DFT results

Stillinger-Weber (force field) gives Cd₅S₂SeTe₂ in R3m (remark: without LO-TO splitting) a top zone-centre optical mode of 354 1/cm.

GW (G0W0 from HSE06) predicts that CuLaOS in P4/nmm has a calculated electronic band gap of 3.06 eV. In the lab, it shows a band gap of 3.1 eV (ZrCuSiAs type, direct).

PET-OMat-S (machine-learned potential) predicts that Al₂MoTi₃ in P-3m1 has a stiffness matrix element C44 of 46.25 GPa, a Hill-averaged Poisson ratio of 0.332, a longitudinal sound velocity v_l (polycrystalline) of 6.302 km s⁻¹, a speed of sound (shear waves, polycrystal) of 3.161 km s⁻¹ and a θ_D from elastic constants of 417.9 K.

DFT (LDA) gives CsH₂N in Cm a calculated direct band gap of 1.949 eV.

DFT-PBEsol predicts that CdSb₂Sr₂ in Cmc2₁ has a minimum optical phonon frequency ω_min at the Γ point (imaginary modes negative) of 50.98 1/cm.

DFT-r2SCAN gives AuBaCuZn in R3m a density of states within about 0.2 eV of the Fermi energy of 0.503 states/eV per atom, an average band velocity magnitude at E_F of 5.966 10⁵ m/s, a Drude plasma energy ħω_p averaged over directions of 5.142 eV, an in-plane Drude plasma frequency of 5.885 eV, an intraband plasma energy for polarisation parallel to the c axis of 3.169 eV and an orientationally averaged ρλ figure of merit of 14.08 10⁻¹⁶ Ω m².

DFT-PBEsol gives TaAu3 in P63/mmc an enthalpy of formation of 0.03 eV/atom.

r2SCAN+rVV10 gives Al₃MoRu₄ in P4/mmm an enthalpy of formation of -0.62 eV/atom.

DFT-r2SCAN predicts that Cd3SSe2 in C2/m has an average of the 6 shortest interatomic distances from the Cd site of 2.809 Å.

DFT-r2SCAN gives B₄MgY in P6/mmm (2/2 superlattice) (remark: doubtful) a phonon resistivity ρ_ph perpendicular to c at T = 300 K of 20.07 μΩ cm, a c-axis ρ_e-ph at 300 K of 69.38 μΩ cm, an electron-phonon coupling constant λ of 0.589 and an electron MFP at 300 K of 6.824 nm.

DFT-r2SCAN predicts that ZrMo2O8 in Pmn21 (+1% uniaxial strain along [010]) (remark: without LO-TO splitting) has a top zone-centre optical mode of 1014 1/cm.

sX-LDA gives Au₂CdSiTe₄ in I-42m a calculated electronic band gap of 0.32 eV.